Calculated properties

Calculations on Ca2RuSi2 in C2/m with DFT-r2SCAN yield a ⟨q_Bader⟩(Ca) of 1.34 e, a ⟨q_Bader⟩(Ru) of -1.24 e and a ⟨q_Bader⟩(Si) of -0.72 e.

Calculations on Mn2Pt9Zn in P4/mmm with DFT-r2SCAN yield a ⟨q_Bader⟩(Mn) of 1.13 e, a ⟨q_Bader⟩(Pt) of -0.34 e and a ⟨q_Bader⟩(Zn) of 0.80 e.